DFT results

Calculations on the (11-20) surface of LiAgCl2 (R3m) (4.0 Å film) with HSE06 yield a calculated E_g (direct) of 4.757 eV.
Calculations on the (001) surface of rock-salt TiC (Fm-3m) (8.6 Å film) with SevenNet-0 (machine-learned potential) yield a surface energy γ of 1.91 J/m2. As measured, TiC (Fm-3m) has a mean surface energy of 1.19 J/m² (polycrystal).
Calculations on a sheet of TiCrO2Cl2 with PBEsol yield a N(E) within ~0.4 eV of E_F of 0.487 states/eV per atom, a spin polarization near the Fermi level of 80.21 % and a largest atomic spin magnetic moment of 2.972 Bohr magnetons.
Calculations on Ge2Bi2Se5 (P-3m1, trigonal) with r²SCAN+rVV10 yield a unit cell dimension a of 4.062 angstrom, a lattice parameter c of 16.33 angstrom, a density of 6.819 g/cm³, an avg. NN distance r_NN of 2.827 angstrom and a mean layer spacing of 16.33 angstrom.